formula	case	functional	remark	E_seg at the most stable site (reference: most stable site in bulk Mo, negative = bound) [eV]
O solute at the bcc Mo Σ13 (510)[001] STGB	1.32 solute atoms/nm²	r2SCAN meta-GGA	this method missed its lab check	-2.62